First-principles data

[DFT-LDA] monoclinic zirconium(IV) chloride (#13) (remark: doubtful): hole mass (harmonic mean over directions) = 1.353 m_e
[DFT (PBEsol)] orthorhombic Ni3Cu3Al2 intermetallic (#25): energy of formation = -0.33 eV per atom
[DFT (PBEsol)] rhombohedral lithium niobium bismuth oxide Li2NbBiO6 (#148): lowest optical phonon at the zone centre (negative if imaginary) = 124.0 cm⁻¹
[rigid-ion Morse (force field)] tetragonal barium titanium oxide (#99), +1.6% biaxial strain in the (100) plane (remark: doubtful): lowest optical phonon at the zone centre (negative if imaginary) = 186.8 cm⁻¹
[DFT (PBE)] tetragonal titanium manganese arsenide TiMn2As (#141): volume = 13.3 Å³ per atom
[PBE+U] orthorhombic scandium nickel oxide ScNiO3 (#62): energy of formation = -2.24 eV per atom
[optB88-vdW] antimony(III) selenide, 2D form: mean in-plane Young's modulus of the sheet = 65.25 N/m
[DFT (PBEsol)] monoclinic Mg3CdHgSSe4 (#6), -1.2% biaxial strain in the (001) plane: lattice constant a = 7.203 Å, lattice constant b = 4.176 Å, lattice constant c = 17.45 Å, density = 4.685 g/cm³, mean distance to the nearest neighbour = 2.539 Å, shortest distance from Cd to its first shell of neighbours = 2.558 Å
[DFT (PBE)] MgTeO (R3): lattice constant a = 8.374 Å, lattice constant c = 10.43 Å, density = 5.282 g/cm³, mean distance to the nearest neighbour = 2.129 Å
[DFT-LDA] Cd4TeS3 (P-43m), +0.8% uniaxial strain along [111] (remark: without LO-TO splitting): top optical phonon = 272 cm⁻¹
[DFT (PBE)] TiVSe2Te2, 2D form, -2% biaxial strain in its plane: density of states within about 0.2 eV of the Fermi level = 0.566 states/eV per atom, spin polarisation near the Fermi level = 31.13 %, largest spin moment on one atom = 1.062 μB
[MACE-MPA-0 (machine-learned potential)] trigonal Nb6WC2N5 (#156) (remark: without LO-TO splitting): top optical phonon = 549 cm⁻¹
[r2SCAN meta-GGA] RbSrCrO3 (Cmce): net moment = 0.00 μB per atom
[DFT (PBEsol)] rhombohedral platinum gold zinc germanide PtAuZn2Ge2 (#160): lattice constant a = 4.218 Å, lattice constant c = 20.93 Å, density = 10.32 g/cm³, mean distance to the nearest neighbour = 2.557 Å
[DFT-LDA] ScTeCl, 2D form, +2.4% uniaxial strain in its plane, at right angles to a shortest lattice vector: electron affinity = 5.10 eV
[vdW-DF2] cubic indium(III) fluoride (#221) (remark: without LO-TO splitting): top optical phonon = 471 cm⁻¹
[DFT (PBEsol)] rhombohedral scandium gallium oxide ScGa3O6 (#146): energy of formation = -2.28 eV per atom
[r2SCAN meta-GGA] bcc iron (#229): density of states within about 0.2 eV of the Fermi level = 0.683 states/eV per atom, mean Fermi velocity = 5.024 10⁵ m/s, spin polarisation near the Fermi level = -66.25 %, largest spin moment on one atom = 2.879 μB [experiment: ordered moment 2.2 μB (for Fe, polarized neutron diffraction)]
[MACE-MPA-0 (machine-learned potential)] monoclinic lanthanum manganese iridium germanide La2Mn3Ir3Ge4 (#10): energy of formation = -0.49 eV per atom
[DFT (PBE)] monoclinic titanium cobalt nickel silicide Ti3CoNi4Si4 (#6): density of states within about 0.4 eV of the Fermi level = 0.738 states/eV per atom
[WC] rhombohedral NaAsSeTe (#160), on the lattice of NaSbSeTe: computed band gap = 0.50 eV
[PET-MAD-S 1.6 (machine-learned potential)] Hg3ZnSeTe3 (R3m): energy of formation = -0.32 eV per atom
[PET-OMAD-S (machine-learned potential)] wurtzite indium(III) antimonide, -1% biaxial strain in the (0001) plane: lowest optical phonon at the zone centre (negative if imaginary) = 30.67 cm⁻¹
[DFT (PBEsol)] orthorhombic zirconium platinum silicide ZrPtSi (#62), +3% biaxial strain in the (001) plane, other dimensions held: mean distance to the nearest neighbour = 2.605 Å, shortest distance from Pt to its first shell of neighbours = 2.510 Å, longest distance from Pt to its first shell of neighbours = 2.620 Å
[DFT (PBEsol)] rhombohedral perovskite caesium germanium bromide (remark: doubtful): mean electronic relative permittivity = 4.123, long-wavelength refractive index (mean over directions) = 2.031
[revPBE] cubic PdNi2Sn intermetallic (#225): density of states within about 0.2 eV of the Fermi level = 0.671 states/eV per atom, mean Fermi velocity = 5.071 10⁵ m/s
[GFN1-xTB (tight binding)] orthorhombic Al3P2As (#44): volume = 21.4 Å³ per atom
[MACE-MPA-0 (machine-learned potential)] orthorhombic WMoGeSi3 (#38), +3% uniaxial strain along [100]: volume = 14.2 Å³ per atom
[DFT (PBEsol)] monoclinic In2GeSiO7 (#8), +2.4% biaxial strain in the (001) plane: computed smallest direct gap = 2.214 eV
[PET-OMat-S+D3(BJ) (machine-learned potential)] tetragonal TiRuIrAl intermetallic (#99), at 3 GPa: volume = 13.6 Å³ per atom
[DFT (PBEsol)] HfCoNiSi2 (I-4m2), +2.4% biaxial strain in the (001) plane: lattice constant a = 3.779 Å, lattice constant c = 9.438 Å, density = 8.679 g/cm³, mean distance to the nearest neighbour = 2.377 Å, shortest distance from Co to its first shell of neighbours = 2.244 Å, longest distance from Co to its first shell of neighbours = 2.244 Å
[DFT (PBEsol)] orthorhombic Mn2CoNi intermetallic (#47): longest distance from Ni to its first shell of neighbours = 2.478 Å